Computed values

Within LDA, Cd6Se5S (P31m) (remark: doubtful: it includes the strain energy of another functional's geometry) is found to have an energy of mixing from CdSe and CdS in the P63mc structure of 1.706 meV/atom.